Q: What does HSE give for Si2As (space group R-3m, No. 166)?
A: The calculated min. direct gap is 1.53 eV.

Q: What does r²SCAN+U give for WMo3O6 (space group R3, No. 146) (temperature: 300) (remark: without scattering by spins)?
A: The lattice thermal conductivity along the most conductive direction at 300 K (BTE, r2SCAN+U) is 27.94 W/mK, the κl,avg (300 K, isotopically pure, BTE, r²SCAN+U) is 19.15 W/mK, the BTE-calculated LTC along the a axis at 300 K using r2SCAN+U is 14.21 W/mK, the lattice contribution to the thermal conductivity along b at 300 K (Peierls–Boltzmann equation, r2SCAN with a Hubbard U correction) is 14.21 W/mK and the r²SCAN+U Boltzmann transport lattice thermal conductivity κ_lat along [001] at 300 K is 27.94 W/mK.